Simulation summary

C (Fd-3m), Cl_{C} defect, q = +1, without phonon-carrier scattering
functional: PBEsol (partly with r2SCAN force constants) + T-matrix and Boltzmann transport
remark: the same calculation in r2SCAN missed its lab check on dopants that give free carriers; from a small supercell, whose images affect the defect strongly; the force constants are rough
κL at 300 K with 1 × 10¹⁷ defects/cm³: 2290 W/m-K
lattice thermal conductivity (LTC) with 1 × 10^18 defects/cm^3 at T = 300 K: 2070 W/m-K
lattice thermal conductivity at 300 K for a defect concentration of 1 × 10¹⁹ cm⁻³: 1290 W/m-K
κL at 300 K with 1 × 10²⁰ defects/cm³: 462 W/m-K

wurtzite GaN (P63mc), Ge on Ga's site, charge +1, no free-carrier scattering, 1e20 defects/cm³, averaged over directions
functional: HSE06 (partly with r2SCAN force constants) + T-matrix and Boltzmann transport
remark: the same calculation in r2SCAN missed its lab check on dopants that give free carriers
lattice thermal conductivity κL at 300 K in the mass-only approximation for defect scattering: 238 W/m-K

zinc-blende GeSi (F-43m), Mg on Si's site, ordered model, charge -2, no free-carrier scattering
functional: HSE06 (partly with r2SCAN force constants) + T-matrix and Boltzmann transport
remark: the same calculation in r2SCAN missed its lab check on dopants that give free carriers; the change in the bonds probably reaches beyond the atoms calculated; the real, disordered material conducts heat much less well
κL at 300 K with 1 × 10¹⁷ defects/cm³: 132 W/m-K
lattice thermal conductivity (LTC) with 1 × 10^18 defects/cm^3 at T = 300 K: 127 W/m-K
lattice thermal conductivity at 300 K for a defect concentration of 1 × 10¹⁹ cm⁻³: 99.8 W/m-K
κL at 300 K with 1 × 10²⁰ defects/cm³: 51.3 W/m-K
lattice thermal conductivity at 300 K for a defect concentration of 1 × 10²¹ cm⁻³: 18.8 W/m-K

bixbyite In2O3, In vacancy, S6 site of the In sublattice, net charge -3, ignoring scattering by free electrons and holes
functional: PBEsol (partly with r2SCAN force constants) + T-matrix and Boltzmann transport
remark: the same calculation in r2SCAN missed its lab check on dopants that give free carriers; the defect's scattering is probably a little low; rough, as it's largely extrapolated to long waves; a lower structure may have been missed; this charge state may not be the stable one
lattice thermal conductivity at 300 K for a defect concentration of 1 × 10²¹ cm⁻³: 4.05 W/m-K

4H-SiC (P63mc), Li on C's site, 4H polytype, quasi-cubic (k) C site, charge +3, Li relaxed off the site, like an interstitial beside a vacancy, no free-carrier scattering, 1e20 defects/cm³, averaged over directions
functional: PBEsol (partly with r2SCAN force constants) + T-matrix and Boltzmann transport
remark: the same calculation in r2SCAN missed its lab check on dopants that give free carriers; the defect's scattering is probably a little low; from a small supercell, whose images affect the defect strongly
lattice thermal conductivity at 300 K with a boundary scattering length of 20 nm: 22.8 W/m-K
lattice thermal conductivity at 300 K with a boundary scattering length of 100 nm: 44.7 W/m-K
lattice thermal conductivity at 300 K with a boundary scattering length of 1000 nm: 73.3 W/m-K

GaP, As_{P} defect, neutral charge state
functional: r2SCAN + T-matrix and Boltzmann transport
remark: this method missed its lab check
κL at 300 K with 1 × 10¹⁷ defects/cm³: 104 W/m-K
lattice thermal conductivity (LTC) with 1 × 10^18 defects/cm^3 at T = 300 K: 103 W/m-K
lattice thermal conductivity at 300 K for a defect concentration of 1 × 10¹⁹ cm⁻³: 95.9 W/m-K
κL at 300 K with 1 × 10²⁰ defects/cm³: 66.3 W/m-K
lattice thermal conductivity at 300 K for a defect concentration of 1 × 10²¹ cm⁻³: 31.8 W/m-K

alpha-Al2O3 (R-3c), Cd_{Al} defect, defect charge -1, conc. 1E20 cm-3, w/o free-carrier scattering, directional avg.
functional: r2SCAN + T-matrix and Boltzmann transport
remark: this method missed its lab check on dopants that give free carriers; the defect's scattering is probably a little low; may not be converged in the phonon mesh
κ_lat at 300 K with the defect modeled as a pure force-constant perturbation: 33.5 W/m-K

wurtzite AlN (P63mc), interstitial Mg, charge +2, no free-carrier scattering, 1e20 defects/cm³, averaged over directions
functional: HSE06 (partly with r2SCAN force constants) + T-matrix and Boltzmann transport
remark: the same calculation in r2SCAN missed its lab check on dopants that give free carriers; the defect's scattering is probably a little low
κ_lat at 300 K with defect-induced IFC changes alone (defect mass set to zero): 195 W/m-K